DFT results

PET-OMat-S (machine-learned potential) predicts that AgMnInSe3 (space group P1) has a shear modulus (Hill average) of 12.09 GPa, a Young's modulus (Hill average) of 33.28 GPa, a highest zone-centre vibration of the computed cell of 217.8 cm⁻¹, a Poisson's ratio (Hill average) of 0.376, a longitudinal speed of sound in a polycrystal of 3.445 km/s and a transverse speed of sound in a polycrystal of 1.534 km/s.